PBEsol run on TiAl3N4 (#139), (100) surface plane, film thickness 4.1 Å finished: DOS near EF (about ±0.2 eV) = 0.619 states/eV per atom
r2SCANh run on 6H-ZnS, substitutional mercury on the zinc site (site 1 of 3), 1-in-24 replacement finished: computed largest Eg near the Fermi energy = 3.094 eV, computed HOMO-LUMO energy gap ΔEHL = 3.094 eV [measured: undoped ZnS (6H, P63mc): band gap 3.84 eV]
r2SCAN run on RuB2 (Pmmn), Ga substituting for B, 6.25% Ga finished: lattice parameter along the a axis = 2.948 angstrom, cell parameter along the b axis = 4.701 angstrom, lattice parameter c = 4.078 angstrom, relative variation of the volume per atom = 4.913 %
LDA run on orthorhombic YAlO3, substitutional lead on the yttrium site, 1-in-8 replacement finished: total spin moment ms of the cell = 0.931 μB, max. atomic spin moment ms = 0.204 μB